Simulation summary

Within r2SCAN+rVV10, C23H28NO3P (P1, no. 1) is found to have a number of 2p electrons per carbon atom in filled states of 2.9, a centroid of the occupied C 2p PDOS (E_VBM = 0) of -4.68 eV, a number of 1s electrons per hydrogen atom in filled states of 0.7, a centroid of the occupied H 1s PDOS (E_VBM = 0) of -5.13 eV, a number of 3p electrons per phosphorus atom in filled states of 1.2 and a centroid of the occupied P 3p PDOS (E_VBM = 0) of -6.65 eV.
Within r²SCAN, In3Ru2Ce3 (C2/m, no. 12) is found to have a number of 5d electrons per cerium atom in filled states of 2.3, an E_F-referenced center of mass of the occupied Ce 5d partial DOS of -2.36 eV, a number of 4f electrons per cerium atom in filled states of 1.1, an E_F-referenced center of mass of the occupied Ce 4f partial DOS of -1.11 eV, a number of 4d electrons per ruthenium atom in filled states of 7.2 and an E_F-referenced center of mass of the occupied Ru 4d partial DOS of -2.70 eV.